The etch step (*Ge)GeF3 + F(g) → *Ge• + GeF4(g) (F• breaking the last Ge-Ge back bond; once the site has reacted with 2 HF) on Ge(111), with one H on each top Ge atom (1.25 nm² cell) was studied in r2SCAN+rVV10 (remark: not checked against measurements; its electronic state is in doubt), where its reaction energy from the separated reactants to the separated products equals -2.96 eV, its energy of the adsorbed products relative to the separated reactants, before desorption equals -3.27 eV and its product desorption energy equals 0.31 eV.
A Mo atom (bonded to 6 C) of intact adsorbed Mo(CO)6 on clean Cu(100) surface (areal coverage of 0.99 per square nanometer) was studied in PBEsol ΔSCF on r2SCAN+rVV10 geometries (remark: not checked against measurements; at best metastable, as a reacted form is lower; less sure for a transition metal in a compound), where its vacuum-referenced Mo 3d5/2 binding-energy shift from Mo bonded to 6 C in gas-phase molybdenum hexacarbonyl (using the adsorbate-free surface's work function) equals -1.72 eV.
An In atom (bonded to 6 O; 3.72 Å from the defect) at an O vacancy holding two H (charge 0; as two H on metals; the missing O was bonded to 1 In, 1 Ga and 2 Zn; nearest metals In at 2.1 Å, Zn at 2.1 Å, Zn at 2.1 Å, Ga at 2.5 Å and Zn at 3.4 Å) in amorphous In-Ga-Zn-O (In:Ga:Zn = 1:1:2) was studied in r2SCAN meta-GGA (remark: such values missed their lab check, which had only other elements; a learned potential made the glass), where its ¹¹⁵In quadrupolar coupling constant C_Q equals 153 MHz and its η$_Q$ equals 0.38.
The Si-Si pair ($\mathrm{Si_{C}}$–$\mathrm{Si_{C}}$) in 4H-SiC (4H polytype, charge 0, Cs symmetry, local vibrational mode: the 4th highest of 5, in a phonon gap) was studied in r2SCAN meta-GGA (remark: its lab check passed, but had no case like this), where its harm. freq. equals 657 cm⁻¹ and its harmonic wavenumber for ²⁸Si → ³⁰Si isotopic substitution at the Si atom of the defect equals 654 cm⁻¹.
Within DD-r2SCAN, Tc on Ge's site in rutile GeO2 in P42/mnm (net spin 3 μB at charge 0 and 2 μB at charge -1) is found to have a generalized coordinate change ΔQ, charge states 0/-1 of 0.84 amu^½ Å and a largest shift in atomic position between the relaxed 0 and -1 charge states of 0.05 Å.
CoH(PF$_3$)$_4$ adsorbed on the Cl-precovered (6.4 nm⁻²), Co/Si-terminated CoSi(100) surface (1.56 nm² of surface per periodic cell) was studied in optB88-vdW//rev-vdW-DF2 (remark: the same calculation in rev-vdW-DF2 missed its lab check on clean surfaces), where its E$_{ads}$ (negative if bound) equals -0.74 eV and its change in adsorbate binding energy from the clean surface (positive = weakened, negative = strengthened) equals 0.21 eV.
polar orthorhombic (Pca21) Hf0.75Zr0.25O2 with Y on 12.5% of the cation sites and compensating vacancies on 3.12% of the O sites (stress-free, one quasi-random Hf21Zr7Y4O62 cell, uniform polarization reversal with oxygen crossing the cation planes, through Pbcm) was studied in r2SCAN+rVV10 (remark: not checked against measurements), where its polarisation switching barrier equals 174.8 meV per formula unit, its energy difference between the reversed and initial states at fixed dopant positions equals 20.3 meV per formula unit and its switched charge density along c divided by two (P$_s$) equals 70.4 μC cm⁻².
Mo randomly substituted for Ta in cubic Ta in Im-3m, No. 229 (12.0 defects per 100 lattice sites) was studied in DFT (PBEsol), where its electronic density of states at the Fermi energy, N(E$_F$) equals 1.1 states/(eV atom).
a single Ti adatom on Mo(110) under 3% of biaxial tension was studied in transition-state theory on RPBE with r2SCAN+rVV10's prefactor (remark: not checked against measurements), where its jump rate per path along the easiest diffusion direction at 25 °C equals 1.2e+07 s⁻¹, its jump rate per path along the easiest diffusion direction at 100 °C equals 1.5e+08 s⁻¹, its jump rate per path along the easiest diffusion direction at 250 °C equals 2.5e+09 s⁻¹ and its jump rate per path along the easiest diffusion direction at 400 °C equals 1.2e+10 s⁻¹.
the gas-phase dissociative electron attachment e⁻ + PMe2(NEt2) → PMe(NEt2) + CH3⁻ was studied in CCSD(T)//ωB97X-D3(BJ) (remark: not checked against measurements), where its 0 K thermochemical threshold energy equals 2.87 eV.
Within HSE06+D3(BJ)//r2SCAN+rVV10, a single Au adatom on hydroxylated monoclinic HfO2(-111), with 2.3 terminal OH and 2.3 bridging OH per nm² (no reaction with the surface) (remark: the same calculation in r2SCAN+rVV10 missed its lab check) is found to have an adatom binding energy E$_b$, free-atom reference (positive = bound) of 1.00 eV.
Si-site W ($\mathrm{W_{Si}}$) in orthorhombic TiSi$_2$ in Cmcm, No. 63 (most favorable crystallographically distinct site) was studied in RPBE on r2SCAN geometries (remark: not checked against measurements), where its W impurity formation energy, referenced to bulk W and bulk Si equals 1.70 eV.
A gain peak (mostly the N-C stretch of CH3 bonded to N) in the infrared difference spectrum (after less before, reacting groups only, field normal to the surface, 20 cm-1 line width) of the step NMe2* → MeN=CH2* + H* (earlier: NMe2 is adsorbed alone) on clean Ru(0001) surface (cell covering 1.0 square nanometres) was studied in r2SCAN+rVV10 (remark: not checked against measurements; the product may have lower forms), where its height-matched single-line IR intensity gained per simulation cell equals 5.6 km/mol.
Al-site Os ($\mathrm{Os_{Al}}$) in sapphire (Al$_2$O$_3$) (charge +3, spin 1, about C1 symmetry, nucleus: Al with 6 O at 1.79 to 2.10 Å, 2.92 Å from the atom with the most spin) was studied in r2SCAN on HSE06 geometries, where its quadrupole coupling constant C$_Q$(²⁷Al) equals -4.11 MHz and its spin density integrated over the atom's Voronoi cell equals 0.005 electrons.
Within r2SCAN meta-GGA, an O atom (bonded to 2 In and 2 Zn; 2.66 Å from the defect) at an O vacancy with one H 3.9 Å away (charge -1; as H on metal; the missing O was bonded to 1 In and 2 Ga; the metals nearest to the vacant site are In at 1.4 Å, Ga at 1.7 Å, Zn at 2.2 Å, Ga at 2.8 Å and Zn at 3.6 Å) in amorphous In-Ga-Zn-O (In:Ga:Zn = 1:2:1) (remark: such values missed their lab check; a learned potential made the glass; metals trap two of the electrons, and in HSE06 such forms are almost never as stable as charge +1; the sign means little, as η is near 1) is found to have a ¹⁷O C_Q of 2.37 MHz and a η$_Q$ of 0.94.
Within DFT (PBEsol), an isolated 2.98 nm thick (10-10) slab of hexagonal Co in P6$_3$/mmc, No. 194 (28 atomic planes, top and bottom Co-terminated, each 0.71 Å from the next plane inward as cut, 300 K, [1-210] transport direction, from projections on atom-centered spheres) (remark: a lower magnetic state may have been missed) is found to have a fraction of the ballistic conductance carried by layer 1 from the top of 4.1 %, a fraction of the ballistic conductance carried by layer 2 from the top of 3.6 %, a fraction of the ballistic conductance carried by layer 3 from the top of 3.7 %, a fraction of the ballistic conductance carried by layer 4 from the top of 3.4 %, a fraction of the ballistic conductance carried by layer 5 from the top of 3.5 % and a fraction of the ballistic conductance carried by layer 6 from the top of 3.4 %.